Simulation summary

Compound  Case  Method  Remark  net Ir growth per cycle at 100 °C [atoms/nm²]  net Ir growth per cycle at 200 °C [atoms/nm²]  net Ir growth per cycle at 300 °C [atoms/nm²]  net Ir growth per cycle at 400 °C [atoms/nm²]
thermal ALD of Ir on Ir(111) from Ir(C2H4)2Cp, then HCHO  doses: 10 Pa for 2 s then 100 Pa for 10 s, with 5 s purges  a mean-field microkinetic model on RPBE//rev-vdW-DF2 (worse than guessing on published processes)  this model missed its lab check; the model has no sink for the precursor's carbon, so any that stays limits growth; no growth of Ir; that may be false, as this functional puts deposition too far uphill  0.00  0.00  0.00  0.00